Computed values

Compound & System & Method & Remark & Result \\
\hline
GaP & Cu$_\text{Ga}$, charge -1, spin 1/2, about C1 symmetry, nucleus: P with 1 Cu at 2.30 Å and 3 Ga at 2.34 to 2.36 Å, 2.3 Å from the atom with the most spin & HSE06 & the isotropic part lacks core polarization & ³¹P principal hyperfine coupling constant (smallest in magnitude) 175 MHz; intermediate-magnitude principal value of the ³¹P hyperfine tensor 177 MHz; ³¹P principal hyperfine coupling constant (largest in magnitude) 425 MHz \\
excess Rh atom in non-crystalline Hf$_{2}$Si$_{2}$O$_{5}$N$_{2}$ & averaged over the lowest-energy site in each cell & r2SCAN & not checked against measurements; a learned potential made the glass & ε(+2/+1) − E$_{v}$ 0.92 eV; ε(+1/0) − E$_{v}$ 1.74 eV; ε(0/-1) − E$_{v}$ 1.95 eV \\
V_O near the interface of orthorhombic HfO$_{2}$ with its (100) face on amorphous SiO$_{2}$ & d = 3.0 Å from interface 1 into a-SiO$_{2}$, local coordination 2 × Si & r2SCAN & one site in one model; the same calculation in HSE06 missed its lab check & thermodynamic transition level (+2/0) with respect to the valence band maximum of orthorhombic HfO$_{2}$ 1.45 eV \\
c-BAs & Ni$_\text{B}$, spin-polarized, total moment 3 μB at charge state 0 and 2 μB at charge state -1 & HISS & such values missed their lab check & Franck–Condon shift d$_{FC}$ in charge state 0, from the geometry of charge state -1 0.16 eV; Huang–Rhys factor on the q = 0 potential energy surface, starting from the q = -1 structure 8.0; effective vibrational energy ħΩ of the charge 0 state along the 0/-1 configuration coordinate 19 meV; Franck–Condon shift d$_{FC}$ in charge state -1, from the geometry of charge state 0 0.16 eV; Huang–Rhys factor on the q = -1 potential energy surface, starting from the q = 0 structure 8.1; effective vibrational energy ħΩ of the charge -1 state along the 0/-1 configuration coordinate 20 meV \\